According to r2SCAN on r2SCAN+rVV10 geometries, intact adsorbed BuPO3H2 on α-cristobalite SiO₂(101) slab with single (Q3) silanols at a coverage of 4.9 nm⁻² (coverage = 0.61/nm2) has an E_vac(with adsorbate) − E_vac(without adsorbate) of -0.32 eV.